gaseous GaCl2(acac), acac: acetylacetonato; PBE0-D3(BJ); R(Ga-Cl), central atom-ligand: 2.129 Å; R(Ga-O), central atom-ligand: 1.886 Å; IAO atomic charge at the Ga center: 0.98 e; QTAIM charge on the central Ga: 1.81 e
the gas-phase ligand exchange Ga(CH3)3 + SiCl4 → Ga(CH3)2Cl + SiCl3CH3; ωB97X-D3(BJ); d(Ga–Cl) of the new bond in the first product: 2.17 Å; Mayer bond index for the Ga-Cl bond formed in the first product: 1.04; Hirshfeld charge of Ga in the first product: 0.53 e; r_Si–C (new bond in product 2): 1.84 Å; Mayer bond order between the newly bonded Si and C atoms in the second product: 1.18; charge on the silicon centre in the second product by Hirshfeld partitioning: 0.36 e
gaseous GaCl2(NMe3)⁻, singlet, anion of: dichloro(trimethylamine)gallium; ωB97X-D3(BJ); distance from central Ga to ligand Cl: 2.430 Å; Ga–N distance: 2.561 Å; Cl–Ga–Cl angle: 99 °; Cl-Ga-N bond angle: 85 °
gaseous [GaCl2(NH2)]2; PBE0-D3(BJ); R(Ga-Cl), central atom-ligand: 2.136 Å; R(Ga-N), central atom-ligand: 1.980 Å; IAO atomic charge at the Ga center: 0.88 e; QTAIM charge on the central Ga: 1.69 e; distance between the two central atoms: 2.863 Å
gaseous GaCl3(CO)⁻, doublet, anion of: carbonyltrichlorogallium; ωB97X-D3(BJ); distance from central Ga to ligand Cl: 2.204 Å; Ga–C distance: 2.075 Å; smallest C–Ga–Cl valence angle: 107 °; largest C–Ga–Cl bond angle: 114 °; smallest angle subtended at gallium by two bonded chlorine atoms: 109 °; max. bond angle Cl-Ga-Cl: 110 °
gaseous GaCl2(dmp), name: dichloro(3-dimethylaminopropyl)gallium; ωB97X-D3(BJ); distance from central Ga to ligand Cl: 2.173 Å; distance from central Ga to ligand C: 1.972 Å; Ga–N distance: 2.102 Å; smallest C–Ga–Cl valence angle: 117 °; largest C–Ga–Cl bond angle: 124 °; C-Ga-N bond angle: 91 °
gaseous GaCl(OH)2⁺, doublet, cation of: chlorodihydroxogallium; ωB97X-D3(BJ); Ga–Cl distance: 2.047 Å; shortest central atom–ligand distance d(Ga–O): 1.720 Å; max. central atom-ligand distance d(Ga-O): 2.053 Å; smallest Cl–Ga–O valence angle: 104 °; largest Cl–Ga–O bond angle: 160 °; O–Ga–O angle: 96 °
the gas-phase ligand exchange GaF3 + SiH2Cl2 → GaClF2 + SiH2ClF; ωB97X-D3(BJ); d(Ga–Cl) of the new bond in the first product: 2.09 Å; Mayer bond index for the Ga-Cl bond formed in the first product: 1.22; Hirshfeld charge of Ga in the first product: 0.72 e; r_Si–F (new bond in product 2): 1.59 Å; Mayer bond order between the newly bonded Si and F atoms in the second product: 1.11; charge on the silicon centre in the second product by Hirshfeld partitioning: 0.44 e
gaseous GaCl(NMe3)⁺, doublet, cation of: chloro(trimethylamine)gallium; ωB97X-D3(BJ); Ga–Cl distance: 2.115 Å; Ga–N distance: 2.056 Å; Cl-Ga-N bond angle: 109 °
gaseous GaCl; PBE0-D3(BJ); R(Ga-Cl), central atom-ligand: 2.215 Å; IAO atomic charge at the Ga center: 0.38 e; QTAIM charge on the central Ga: 0.66 e
gaseous GaCl(OH2)⁺, doublet, cation of: aquachlorogallium; ωB97X-D3(BJ); Ga–Cl distance: 2.096 Å; Ga–O distance: 2.024 Å; Cl-Ga-O bond angle: 103 °
gaseous GaClI2⁺, doublet, cation of: chlorodiiodogallium; ωB97X-D3(BJ); Ga–Cl distance: 2.056 Å; distance from central Ga to ligand I: 2.472 Å; Cl-Ga-I bond angle: 138 °; I–Ga–I angle: 83 °
gaseous GaCl2(SH); PBE0-D3(BJ); R(Ga-Cl), central atom-ligand: 2.117 Å; R(Ga-S), central atom-ligand: 2.164 Å; IAO atomic charge at the Ga center: 0.74 e; QTAIM charge on the central Ga: 1.50 e
gaseous GaCl3(NHMe2); PBE0-D3(BJ); R(Ga-Cl), central atom-ligand: 2.151 Å; R(Ga-N), central atom-ligand: 2.049 Å; IAO atomic charge at the Ga center: 0.77 e; QTAIM charge on the central Ga: 1.66 e
gaseous GaCl2(PH3), name: dichloro(phosphine)gallium; ωB97X-D3(BJ); distance from central Ga to ligand Cl: 2.194 Å; Ga–P distance: 2.519 Å; Cl–Ga–Cl angle: 114 °; smallest Cl–Ga–P valence angle: 93 °; largest Cl–Ga–P bond angle: 94 °
gaseous GaCl2, name: gallium dichloride; ωB97X-D3(BJ); distance from central Ga to ligand Cl: 2.152 Å; Cl–Ga–Cl angle: 118 °
gaseous GaCl(NMe2)⁺, singlet, cation of: chloro(dimethylamido)gallium; ωB97X-D3(BJ); Ga–Cl distance: 2.029 Å; Ga–N distance: 1.739 Å; Cl-Ga-N bond angle: 180 °
gaseous GaCl2(OiPr)⁻, doublet, anion of: dichloro(isopropoxo)gallium; ωB97X-D3(BJ); distance from central Ga to ligand Cl: 2.272 Å; Ga–O distance: 1.849 Å; Cl–Ga–Cl angle: 106 °; smallest Cl–Ga–O valence angle: 107 °; largest Cl–Ga–O bond angle: 108 °
gaseous GaCl2⁺, singlet, cation of: gallium dichloride; ωB97X-D3(BJ); distance from central Ga to ligand Cl: 2.019 Å; Cl–Ga–Cl angle: 180 °